Computed values

Crystal  Space group  Theory  Shear modulus G [GPa]  Tensile modulus [GPa]
nickel beryllium boride (NiBe5B)  #123  r2SCAN  134  312